Simulation summary

| Formula | Space group | Case | Functional | Remark | Result |
|---|---|---|---|---|---|
| B6BrCs3H12Se4 | No. 186 | native H interstitial | hybrid DFT (HSE06) | - | E(1-/1+) - E_VBM 2.43 eV; E_CBM - E(1-/1+) 3.19 eV |
| hexagonal yttrium indium oxide | No. 185 | Mg replacing Y, site 2a at 0 0 0 | r²SCAN with HSE06 band edges | - | zero-phonon line for electron capture in charge state 0 2.39 eV; lattice relaxation energy for electron capture by the 0 charge state 0.95 eV; average phonon energy for electron capture in charge state 0 47 meV; lower bound on the HR factor for electron capture at charge 0 19.9; classical barrier for electron capture by multiphonon emission at a center of charge 0 0.55 eV; PL peak position for radiative electron capture by the 0 charge state 1.45 eV |
| HfO4V(001) slab | No. 12 | top layer O, then O and HfV, from the bulk band edges | r²SCAN+U | - | valence band maximum below the vacuum level 6.5 eV |
| C2CuK2O6(010) slab | No. 43 | top layer O, then O, a half-occupied layer of C and KO, from the bulk band edges | DFT (r2SCAN) | - | EA 4.5 eV |
| CrVO4-type vanadium(III) phosphate(001) slab | No. 63 | top layer a half-occupied layer of V, then O | r²SCAN+U | - | tensile surface stress τ averaged over in-plane directions -0.8 N/m |
| c-indium(III) oxide | - | defect pair of Sn replacing In and Ge replacing In | hybrid DFT (HSE06) | - | pair binding energy (positive if bound) for (Ge_In–Sn_In)²⁺ formed from Ge_In¹⁺ + Sn_In¹⁺ -0.42 eV |
| Al0.746Ni0.254 | No. 225 | random solid solution | DFT (r2SCAN) | - | mean nearest-neighbour Ni–Ni distance 2.79 Å; average first-neighbour Ni–Al interatomic distance 2.61 Å; mean nearest-neighbour Al–Al distance 2.75 Å |
| zinc-blende indium phosphide | No. 216 | defect pair of a P monovacancy and Be replacing In | hybrid DFT (HSE06) | shallow levels aren't counted | maximum stable charge 2 e; q_min (most negative stable charge) 0 e |